First-principles data

compound, system, functional, remark, result
4H-SiC, "point defect La_Si, on the 2a site with 4 C neighbours at a mean 1.88 Å, with the pure elements as reservoirs", hybrid DFT (HSE06), a hybrid suits this metal reservoir poorly; not checked against measurements, formation energy with Fermi level in mid gap 5.54 eV; most stable charge with Fermi level in mid gap -1 e; formation energy with Fermi level at valence band top (charge +2) 5.31 eV; formation energy with Fermi level at valence band top (charge +1) 5.46 eV; formation energy with Fermi level at valence band top (charge 0) 6.04 eV; formation energy with Fermi level at valence band top (charge -1) 7.11 eV
B- and P-doped silica glass with B:P:Si = 3:2:14 (simulated as Si28B6P4O75), "reaction P-O + H2 → P-H + H-O of one molecule with one P-O bond, lowest found in a search over such bonds", r²SCAN+rVV10, "barely checked against measurements; the glass is a bond-switching model; probably about 0.2 eV too low, to judge by coupled cluster on molecules; a higher saddle may lie on the way; the H passes by way of another atom", transition-state energy (relative to the free gas and the empty glass) 0.98 eV